BaGeRuO5 (C2/c, no. 15)
functional: DFT-r2SCAN
average spin moment per Ru atom including induced moments: 1.27 μB

CrCoRbF6 (C2/m, no. 12)
functional: r²SCAN+U
average spin moment per Co atom including induced moments: 3 μB

CsIrF6 (R-3)
functional: DFT-r2SCAN
average spin moment per Ir atom including induced moments: 2 μB

UAgBa2O6 (C2/m, no. 12)
functional: DFT-r2SCAN
average spin moment per Ag atom including induced moments: 1 μB

Zr2CrCo3 (R-3m)
functional: DFT-r2SCAN
average spin moment per Cr atom including induced moments: 1.93 μB
average spin moment per Co atom including induced moments: 1.02 μB

lithium manganese arsenate (Pnma, no. 62)
functional: r²SCAN+U
average spin moment per Mn atom including induced moments: 5 μB

L12 TaCo3 (Pm-3m)
functional: DFT-r2SCAN
average spin moment per Co atom including induced moments: 0.61 μB

GaRhCoMg (F-43m, no. 216)
functional: DFT-r2SCAN
average spin moment per Co atom including induced moments: 0.93 μB